Computed values

| Crystal | Symmetry | Case | Method | Remark | Result |
|---|---|---|---|---|---|
| Cu5Mg | F-43m, No. 216 | V_Cu^{0} (6-fold site), 48-atom supercell | LDA | - | density of states N(E) averaged over approximately E_F ± 0.4 eV 0.347 states/eV per atom |
| VTiO4 | C2221, No. 20 | (110) surface, 4.6 Å slab | WC | - | VBM depth below vacuum 5.42 eV |
| Ga5In2Sb7 | R3m, No. 160 | V_Sb^{0} (site 1 of 7), 42-atom supercell, referenced to the pure elements | SOGGA11 | doubtful: it includes the strain energy of another functional's geometry | E_form 1.97 eV |
| AlPt3 | P4/mbm, No. 127 | Na_Pt (site 3 of 3), Na doping level: 4.17% | LDA | - | density of states N(E) averaged over approximately E_F ± 0.4 eV 0.497 states/eV per atom |